Simulation summary

Q: What does rev-vdW-DF2 give for the band of the antisymmetric C-H stretch of CH3 bonded to Hf (2 modes per cell) at the reacting site after the step O-H* + Hf(MeCp)2Me(OMe) → O-Hf(MeCp)2Me* + MeOH on hydroxylated α-cristobalite SiO2(101) (single silanols, 4.9 OH/nm²) (1.6 nm² per periodic cell) (remark: the product may have lower forms)?
A: The mean length of the stretching bonds is 1.105 Å.